Simulation summary

- HfSe2 (hafnium selenide), ultrathin sheet, bilayer, 0° twist, Se atop Se: DFT (LDA) E_vac − E_VBM 5.7 eV